Calculated properties

We ran r²SCAN on a Zn atom (bonded to 4 O at 1.94 to 2.03 Å) in a-GaZnO (Ga:Zn = 2:1) (quenched sample no. 3, free of defects) (remark: such values missed their lab check; a learned potential made the glass) and found that its C_Q (e²qQ/h) of ⁶⁷Zn is -18.8 MHz and its quadrupolar asymmetry parameter η_Q is 0.54.
We ran r2SCAN molecular dynamics on one impact of a neutral 25 eV Ar atom on α-quartz SiO2(0001) with 9.7 geminal silanols per nm² plus 2.8 HF per nm² (incident normal to the surface, aimed at a point 0.1 Å from the highest Si atom, on a line 1.57 Å from H 1.6 Å above the top and 1.78 Å from O 1.6 Å above the top, slab at 0 K, depths below the host's highest atom, with negative values above it) (remark: the total energy wasn't well conserved; one trajectory, not a mean) and found that its potential energy gained by the system at time 392.4 fs is 7.58 eV and its potential energy gained by the system at time 554.4 fs is 4.57 eV.
When the reaction Cu(hfac)* + H* → Cu* + Hhfac* on Al/Cu-terminated η2-CuAl(001) (axes b < c < a) (Hhfac: hexafluoroacetylacetone (enol), hfac: hexafluoroacetylacetonate) is calculated with harmonic transition-state theory on RPBE//rev-vdW-DF2 (remark: the saddle is only one stage's, and another may be higher; DFT didn't follow the whole path), the common logarithm of the rate constant of the forward reaction in s⁻¹ per site, at 200 °C and unit coverages is -2.4, the common logarithm of the rate constant of the forward reaction in s⁻¹ per site, at 300 °C and unit coverages is 0.3, the common logarithm of the rate constant of the forward reaction in s⁻¹ per site, at 400 °C and unit coverages is 2.2 and the log10(k_rev/s⁻¹) at 300 °C, per site at unit coverages is 4.4.
When an O atom (of a hydroxyl; neighbours Ga at 1.96 Å (which has 5 O), Ga at 2.05 Å (6 O), Ga at 2.14 Å (5 O); H at 0.992 Å; 0.99 Å from the defect) at interstitial H (charge +1; as a hydroxyl; nearest metals Ga at 2.4 Å, Ga at 2.4 Å, Ga at 2.5 Å, Ga at 2.5 Å and Ga at 2.6 Å) in a-Ga2O3 (1 eV broadening, energies calibrated against the measured ZnO peak) is calculated with r2SCAN with half a core hole (remark: not checked against measurements; a learned potential made the glass), the O K-edge XANES peak height (absolute cross section, peak 1 of 3) is 0.81 Mb, the oxygen K-edge photoabsorption cross section at peak 2 of 3 is 1.60 Mb and the oxygen K-edge X-ray absorption cross section at peak 3 of 3 is 0.77 Mb.